compound, symmetry, system, functional, remark, principal ¹³⁹La hyperfine coupling of smallest magnitude [MHz], lanthanum-139 principal hyperfine constant A2 (second largest in magnitude) [MHz], largest-magnitude principal value of the ¹³⁹La hyperfine tensor [MHz]
hexagonal La2O3, P-3m1, "N on O's site next to N on O's site, charge +3, spin 1/2, on the O site with 4 La at a mean 2.39 Å and the O site with 4 La at a mean 2.39 Å, about Ci symmetry, nucleus: La with 6 O at 2.34 to 2.71 Å and 1 N at 2.98 Å, 2.98 Å from the atom with the most spin, mean of 2 alike", HSE06, the isotropic part lacks core polarization, -3.21, -3.70, -4.15